We ran DFT (r2SCAN) on an atomically thin sheet of HfTiSSe3 and found that its IP is 5.7 eV.

When a Si(1 0 0) slab (C2/m) (12.0 Å film, hydrogen-capped) is calculated with hybrid DFT (HSE06), the IP is 5.1 eV.

We ran DFT (r2SCAN) on an InAl2P2As(10-10) slab (P6_3mc) (6.9 Å film) and found that its IP is 5.1 eV.

We ran vdW-DF2 on a SrCrF6(11-20) slab (R-3m) (7.1 Å film) and found that its IP is 7.6 eV.